Calculated properties

| compound | symmetry | case | method | average outward relaxation of the first-neighbor shell around the defect [Å] | maximum host-atom displacement Δr_max [Å] |
|---|---|---|---|---|---|
| Ba2Pt6GaGe | R-3m, No. 166 | neutral Ba monovacancy, 30 atoms per supercell | r²SCAN | -0.024 | 0.182 |
| YSc2GaN4 | Pm, No. 6 | neutral N monovacancy (next to 1 Ga, 1 Sc and 2 Y), 32 atoms per supercell | HSE | -0.024 | 0.186 |
| RhAuCuZn | F-43m, No. 216 | neutral Zn monovacancy, 32 atoms per supercell | r²SCAN | -0.068 | 0.121 |
| Ta3Nb8 | C2/m | neutral Ta-on-Nb antisite (next to 3 Nb and 5 Ta), 33-atom cell | r²SCAN | 0.009 | 0.020 |
| YPd2Al | P6_3/mmc, No. 194 | neutral Al antisite on the Y site, 32 atoms per supercell | r²SCAN | -0.115 | 0.140 |
| Ga2Al2AsSb3 | Pmm2, No. 25 | neutral As antisite on the Ga site (next to 2 As and 2 Sb), 32 atoms per supercell | r²SCAN | 0.113 | 0.253 |
| Ag12Zn3Ga | P4/mmm, No. 123 | neutral Ag monovacancy (site 4 of 5), 32 atoms per supercell | r²SCAN | -0.057 | 0.127 |
| Sc7CoCl12 | R-3 | neutral Co-on-Cl antisite (site 1 of 2), 40-atom cell | r²SCAN | 0.073 | 0.213 |
| Ta2TiC3 | P-3m1, No. 164 | neutral Ta antisite on the Ti site, 48 atoms per supercell | r²SCAN | 0.011 | 0.024 |
| CsLiSeO4 | F-43m, No. 216 | neutral Li monovacancy, 56 atoms per supercell | r²SCAN | 0.062 | 0.256 |
| Nb6MnAl | Pm-3 | neutral Mn-on-Al antisite, 32-atom cell | GGA-PBEsol | -0.041 | 0.041 |
| ZrNiInSe3 | Cmcm, No. 63 | neutral Ni monovacancy, 36 atoms per supercell | r²SCAN | 0.037 | 0.178 |